Computed values

Q: What does ωB97M-V/SMD//B3LYP-D4 give for the aqueous cleavage of the Si-Si bond of SiH2-Si on an edge of a ten-atom cage cut from silicon and capped with H, as on a (100) face (a cluster model of silicon) by HF2⁻ (3 further explicit waters, etchant at 1 mol/L, associative path) (remark: this method missed its lab check; the change with temperature is unreliable; rough, as its top isn't a saddle; B3LYP-D4 and ωB97M-V disagree, so the saddle may be misplaced)?
A: The log10 of the Eyring rate constant per bond (s⁻¹) at 80 °C and 1 M etchant is -1.7.